Simulation summary

With PET-OMat-S (machine-learned potential), we obtain for Al2As3Ga4P3 in P1 a volume of 22 Å³ per atom.

Calculations on Ga2Se2S in P1 with PBE+D4 (remark: doubtful: it includes the strain energy of another functional's geometry) yield an energy of mixing ΔE_mix (reference states: Ga2Se3 and Ga2S3, both in space group Cc) of 5.712 meV per atom.

With HSE06, we obtain for AlAs (remark: doubtful: the step to a band edge, which was taken from another method's bands, may not hold here) a calculated maximum gap around the Fermi energy of 2.467 eV and a calculated E_gap (HOMO-LUMO) of 2.467 eV. Experiment gives AlAs (F-43m) a band gap of 2.2 eV (298 K).

With PBEsol, we obtain for the (010) surface of ordered NiGe0.5Si0.5 in Pmc21 (5.6 Å thick film) a work function φ of 4.5 eV.

Calculations on substitutional Bi on the Sn site (site 4 of 4) in ordered SnS1.75Se0.25 in Pm (site fraction 1/8) with r2SCAN+rVV10 (remark: doubtful: the moment doesn't fit the electron count, so bands are partly filled on this k-mesh) yield a calculated maximum gap around the Fermi energy of 0.223 eV and a calculated E_gap (HOMO-LUMO) of 0.000 eV.

With rev-vdW-DF2, we obtain for a sheet of WS3 in P4/ncc (1 layer) a CBM depth below vacuum of 4.9 eV.

With AM05, we obtain for Ba3SrSn4O12 in Pmm2 (remark: doubtful: it includes the strain energy of another functional's geometry) an enthalpy of formation of -2.2 eV/atom.

Calculations on the (100) surface of AlGaN2 in Pca21 (13.7 Å film) with HSE06@PBE yield a CBM depth below vacuum of 3.2 eV.